Task: estimate the HSE06+D3(BJ) result for AuC₂N₃ in Cmcm, #63 (remark: doubtful).
Answer: direction-averaged hole mass mh (harmonic mean) 0.663 m0

Q: What does AK13 give for C30H18 in C2/c?
A: The direction-averaged hole mass mh (harmonic mean) is 2.937 m0.